GFN1-xTB (tight binding) predicts that a 2D form of NbWS4 has a density of states within about 0.4 eV of the Fermi level of 0.574 states/eV per atom. PBEsol predicts that a neutral Sr monovacancy (17-fold site) in monoclinic Sr3Zn4Sb4 [C2/m] (supercell of 33 atoms) has a density of states within about 0.4 eV of the Fermi level of 0.346 states/eV per atom. PBEsol gives a sheet of CuTe a density of states within about 0.4 eV of the Fermi level of 0.324 states/eV per atom. PBE+D3(BJ) predicts that As incorporated on the S sublattice (site 2 of 4) in monoclinic W3MoS4Te4 [Pm] (substitution level 1/8) has a density of states within about 0.4 eV of the Fermi level of 0.276 states/eV per atom. r2SCAN gives cubic palladium diarsenide [Pa-3] a density of states within about 0.4 eV of the Fermi level of 0.210 states/eV per atom. PBEsol gives monoclinic Hf2Ti3NbN6 [C2/m] a density of states within about 0.4 eV of the Fermi level of 0.404 states/eV per atom. PBEsol gives Si incorporated on the In sublattice in hexagonal Mg5In [P-62m] (substitution level 1/6) a density of states within about 0.4 eV of the Fermi level of 0.393 states/eV per atom. LDA gives I incorporated on the Se sublattice in tetragonal yttrium monoselenide [I4/mmm] (-2.4% biaxial strain in the (001) plane, 1/16 doping) a density of states within about 0.4 eV of the Fermi level of 0.475 states/eV per atom.